Calculated properties

[r²SCAN+rVV10] RbMnP [P4/nmm], 600 K: median speed (heat carriers along the best direction) = 1.8 km/s, median lifetime (heat carriers along the best direction) = 9.2 ps